First-principles data

HgCd₂C₃N₆ (C2/m) / SCAN+rVV10 / mean electron mass 0.84 electron masses
Cs3RbBr4F4 (Amm2) / r2SCAN meta-GGA / mean electron mass 1.58 electron masses
Zr₂Zn₂AgCu₃Se₈ (C2) / DFT (PBEsol) / mean electron mass 0.61 electron masses
Zn₃SeTe₂ (Cc) / HISS+SOC / mean electron mass 0.13 electron masses